HSE06 gives cubic ZrRhCoAl in F-43m (remark: not the ground state) a C44 of 94.30 GPa, a maximum atom-resolved spin moment of 1.597 μB, a polycrystalline Poisson's ratio ν (Hill average) of 0.290, a polycrystalline longitudinal elastic wave velocity v_l of 5.941 km/s, an aggregate shear-wave velocity V_S of 3.232 km/s and an elastic Debye temperature θ_D of 434.6 K.

SevenNet-0 (machine-learned potential) predicts that tetragonal LaY₄Ag in P4/mmm has a C44 of 4.72 GPa, a polycrystalline Poisson's ratio ν (Hill average) of 0.422, a polycrystalline longitudinal elastic wave velocity v_l of 3.090 km/s, an aggregate shear-wave velocity V_S of 1.132 km/s and an elastic Debye temperature θ_D of 122.3 K.

PET-OMAD-S (machine-learned potential) predicts that hexagonal RuRh in P-6m2 has a C44 of 140.6 GPa, a polycrystalline Poisson's ratio ν (Hill average) of 0.280, a polycrystalline longitudinal elastic wave velocity v_l of 6.434 km/s, an aggregate shear-wave velocity V_S of 3.560 km/s and an elastic Debye temperature θ_D of 497.4 K.

PET-OMAD-S+D3(BJ) (machine-learned potential) predicts that trigonal YAlWO₆ in P312 has a C44 of 83.46 GPa, a polycrystalline Poisson's ratio ν (Hill average) of 0.297, a polycrystalline longitudinal elastic wave velocity v_l of 6.515 km/s, an aggregate shear-wave velocity V_S of 3.499 km/s and an elastic Debye temperature θ_D of 515.2 K.